First-principles data

Calculations on Ga2SnI8 (C2/m) with r2SCAN+rVV10 yield a net magnetic moment μ of 0.00 μ_B/atom. With DFT-r2SCAN, we obtain for V3Ru4Si (Im-3m) a crystal density of 9.24 g/cm³, a formation energy with respect to competing phases of 35 meV per atom, a cohesion energy of 5.94 eV per atom and a N(EF) of 0.79 per eV per atom.